First-principles data

Compound & Symmetry & Theory & Remark & Energy relative to the anatase structure [meV/atom] \\
\hline
rutile titanium dioxide & P42/mnm, #136 & PBEsol+U & doubtful: it includes the strain energy of another functional's geometry & 11.59 \\
stishovite (silica) & P42/mnm, #136 & TPSS & doubtful: it includes the strain energy of another functional's geometry & -64.67 \\